crystal, system, functional, remark, vacuum level at the polarization's positive face minus that at its negative face [eV]
"free-standing HfO2 slab (parent phase: polar orthorhombic Pca21, orientation: (111), cation layers: 5)", "polar axis c, with 4 × (O replaced by 2 F) on each face per 45 Å² cell", LDA on r2SCAN+rVV10 geometries, not checked against measurements, -0.45